Calculated properties

r²SCAN predicts that Hf replacing Nb (site 1 of 2) in C3 Nb2 Ta3 V1 (P3m1) (1 in 8) has an average DOS within approximately ±0.4 eV of the Fermi level of 0.367 states/eV per atom. HSEsol gives beta-Si3N4 (P63/m) a calculated maximum gap around the Fermi energy of 5.707 eV and a calculated occupied-unoccupied gap of 5.707 eV. Experimentally, Si3N4 (amorphous) has a band gap of 5.0 eV (stoichiometric). LAK predicts that Al1 Co2 Ta1 (P4/mmm) (remark: doubtful: it includes the strain energy of another functional's geometry) has a heat of formation of -0.14 eV per atom. RPBE predicts that C2 Si1 Ta1 (P6_3mc) has an average DOS within approximately ±0.4 eV of the Fermi level of 0.340 states/eV per atom. PET-OMAD-S (machine-learned potential) gives the (11-20) face of layered alpha-lithium aluminate (11.2 Å film) an E_surf of 2.19 J/m^2. MACE-MPA-0+D3(BJ) (machine-learned potential) gives ordered Mg0.5Cd0.25Zn0.25O (P3m1) (remark: without LO-TO splitting) a top zone-centre optical mode of 595 1/cm. PBE gives the (110) face of double perovskite BYNO (9.0 Å film) an electron affinity χ of 2.99 eV. r²SCAN gives N replacing O in alpha-rhodium(III) oxide (4.17% N) an a-axis lattice constant of 5.155 Å, a lattice parameter c of 13.83 Å, a mean dopant–neighbour distance over the 4 closest atoms of 1.993 Å and a relative variation of the volume per atom of -0.190 %.